{"formula": "C12H16Br2N2Na2O7S2", "sg": "No. 5", "xc": "HSE06 hybrid DFT", "computed energy band gap [eV]": 4.55}
{"formula": "Sc3NbAl8", "sg": "No. 160", "xc": "r2SCAN meta-GGA", "Drude plasma energy ħΩ_p [eV]": 2.43, "root-mean-square Fermi velocity [×10⁵ m/s]": 3.10, "bulk resistivity × electron mean free path [×10⁻¹⁶ Ω m²]": 27.1, "lowest plasma frequency ω_p [eV]": 1.88, "ω_p,max [eV]": 2.66, "resistivity × MFP along the best axis [×10⁻¹⁶ Ω m²]": 22.5}